Simulation summary

WS2 (4 layers, stacking order AbA CaC BcB CbC), stacking notation starts at the bottom, capitals mark anions by DFT (LDA) (remark: not checked against measurements) => interlayer spacing between layers 1 and 2 from the bottom (nearest atomic planes) 2.937 Å, interlayer spacing between layers 2 and 3 from the bottom (nearest atomic planes) 2.941 Å, interlayer spacing between layers 3 and 4 from the bottom (nearest atomic planes) 2.944 Å